We ran HSE on the neutral point defect v$_{\mathrm{As}}$ (site 2 of 2) in As6 Ca3 Hf1 Sc2 (space group C2/m) (36-atom cell) and found that its density of states within about 0.4 eV of the Fermi level is 0.229 states/eV per atom.

We ran r²SCAN on Al substituting for Zn (site 2 of 2) in MgZnO2 (space group C222) (1 in 12) and found that its lattice constant a is 4.531 Å, its lattice constant b is 13.74 Å, its lattice constant c is 4.556 Å, its mean distance from the doped site to its 4 nearest neighbours is 1.794 Å and its change in volume per atom is 0.105 %.